Calculated properties

DFT-HSE06 predicts that MgNaBN₂ (I4̄m2) has a theoretical band gap of 3.27 eV.
DFT-HSE06 gives SnBrF (P4/nmm) a theoretical band gap of 2.66 eV.
DFT-HSE06 predicts that half-Heusler MgLiSb has a theoretical band gap of 1.67 eV.
DFT-HSE06 predicts that CaMg2Bi2 (P-3m1) has a theoretical band gap of 1.12 eV.
DD-r2SCANH with spin-orbit coupling predicts that ZnCuLaAs₂ (P3m1) has a theoretical band gap of 0.40 eV.
HSE06+D3 predicts that Si₂PS₃ (P2/m) has a theoretical band gap of 2.32 eV.
DD-r2SCANH with spin-orbit coupling gives YSeI (Pmmn) a theoretical band gap of 3.41 eV.
DFT-HSE06 predicts that O3-ScNaO₂ (R3̄m) has a theoretical band gap of 5.83 eV.